Calculated properties

According to r²SCAN, a dilute solid solution of yttrium in C40 TaSi2 [P6_422] has a solution energy of Y on the Ta site of 0.31 eV, a solution energy of Y on the Ta site at saturation of 2.24 eV and a volume change per Y atom substituting for Ta of 11.5 Å^3.